Simulation summary

compound  space group  case  method  remark  result
BaSrHf2O6  #25  +3% biaxial strain in the (100) plane  DFT-PBE  -  strain energy 24.24 meV atom⁻¹
ordered Mg0.25Zn0.75O  #156  +2% biaxial strain in the (0001) plane  rigid-ion Morse (force field)  -  strain energy 4.279 meV atom⁻¹; mean in-plane stress (negative in compression) 2.647 GPa
Cu2O  Pn-3m  +1.5% biaxial strain in the (001) plane, other dimensions held  DFT-PBEsol  -  strain energy 4.147 meV atom⁻¹; mean in-plane stress (negative in compression) 3.704 GPa
chalcopyrite AgInSe2  #122  -2% biaxial strain in the (001) plane  PET-OMat-S (machine-learned potential)  -  strain energy 2.737 meV atom⁻¹; mean in-plane stress (negative in compression) -0.759 GPa
ordered In0.5Ga0.5As  #156  -3% biaxial strain in the (10-10) plane  DFT-PBE  -  strain energy 17.81 meV atom⁻¹; mean in-plane stress (negative in compression) -3.595 GPa
SnMgGe2N4  #8  +2.4% biaxial strain in the (001) plane, other dimensions held  DFT-PBEsol  -  strain energy 10.80 meV atom⁻¹; mean in-plane stress (negative in compression) 5.334 GPa
Si6GeSn5  #156  -1% biaxial strain in the (0001) plane  DFT-PBEsol  -  strain energy 2.513 meV atom⁻¹; mean in-plane stress (negative in compression) -1.503 GPa
pre-perovskite PbTiO3  -  -1.5% biaxial strain in the (001) plane  PET-OMat-S (machine-learned potential)  -  strain energy 1.692 meV atom⁻¹; mean in-plane stress (negative in compression) -1.265 GPa
La2FeAlO6  #148  +0.8% biaxial strain in the (0001) plane  DFT-PBEsol  doubtful: the cell may not be fully relaxed  strain energy 6.833 meV atom⁻¹; mean in-plane stress (negative in compression) 3.942 GPa
InGa2AlO6  #146  +3% uniaxial strain along [0001]  DFT-PBEsol  -  strain energy 6.802 meV atom⁻¹; applied uniaxial stress (σ > 0 for tension) 7.727 GPa
In3Al5N8  P3m1  +1.5% shear strain between [1-100] and [0001]  PET-OMat-S (machine-learned potential)  -  strain energy 0.652 meV atom⁻¹; shearing stress (τ) 1.082 GPa
Ba3SrSn4O12  #25  -1.2% uniaxial strain along [100]  MACE-MPA-0 (machine-learned potential)  -  strain energy 1.358 meV atom⁻¹; applied uniaxial stress (σ > 0 for tension) -2.528 GPa